{"formula": "(010)-oriented MgYRh surface", "sg": "Pnma", "case": "d_slab = 8.1 Å", "xc": "TM", "remark": "doubtful: it includes the strain energy of another functional's geometry", "surface energy per unit area [J m-2]": 1.46}
{"formula": "(110)-oriented CaY₂Au₂CuIn₃ surface", "sg": "Amm2", "case": "d_slab = 3.6 Å", "xc": "PET-OMat-S (machine-learned potential)", "surface energy per unit area [J m-2]": 0.94}